Calculated properties

BaNd<sub>2</sub>S<sub>4</sub> in #122 by r2SCAN (remark: 4f levels left out) -> calculated Kane parameter E<sub>p</sub> for the transition across the lowest direct bandgap 0.10 eV
MgB in #166 by r2SCAN -> elastic shear modulus 65 GPa, modulus of elasticity in tension 159 GPa
neodymium aluminate in #167 by r2SCAN -> r2SCAN-BTE phonon thermal conductivity at 300 K, maximised over all directions 10.13 W m-1 K-1
SrLaCuSi<sub>3</sub> in #65 by r2SCAN, from the optical spectrum -> free-carrier plasma energy 2.84 eV
PrPd2Ga3 in P6/mmm by anisotropic Eliashberg theory in r2SCAN -> superconducting transition temperature from anisotropic Eliashberg theory in r2SCAN, including any correction for spin-orbit coupling 1.7 K
Mg4VO5 in C2/m by r2SCAN+U -> largest atomic magnetic moment 2.20 μB, magnetisation μ<sub>0M</sub> 0.00 T, energy gain of the FM state over the most stable alternative spin configuration -142 meV per magnetic atom
Ag<sub>2</sub>CrO<sub>2</sub> in #164 by r2SCAN+DMFT at 600 K with no U on the anions, paramagnetic, from the conductivity under 0.5 eV -> effective plasma frequency ω<sub>p</sub> from the DMFT optical spectral weight below 0.5 eV 3.77 eV
CuBeGaSe3 in Cm by HSE06 -> calculated energy band gap 1.85 eV